BaLa3SnSe3 (space group Pm-3m, no. 221), element: La by r²SCAN+rVV10 -> field gradient Vzz at La -11.13 10²¹ V/m², asymmetry η of the gradient at La 0.00, quadrupole coupling of ¹³⁹La 55.44 MHz, frequency of ¹³⁹La's highest NQR line 11.88 MHz
LaTeF (space group P63/mmc, no. 194), element: La by r²SCAN+rVV10 -> field gradient Vzz at La 10.35 10²¹ V/m², asymmetry η of the gradient at La 0.00, quadrupole coupling of ¹³⁹La 51.57 MHz, frequency of ¹³⁹La's highest NQR line 11.05 MHz
LaRuGe (space group P4/nmm) by r²SCAN+rVV10 -> field gradient Vzz at La -4.46 10²¹ V/m², asymmetry η of the gradient at La 0.00, frequency of ¹³⁹La's highest NQR line 4.76 MHz
CaLaRu4Si4 (space group P4/mmm) by r²SCAN+rVV10 -> field gradient Vzz at La -21.11 10²¹ V/m², asymmetry η of the gradient at La 0.00, frequency of ¹³⁹La's highest NQR line 22.54 MHz, quadrupole coupling of ¹³⁹La 105.17 MHz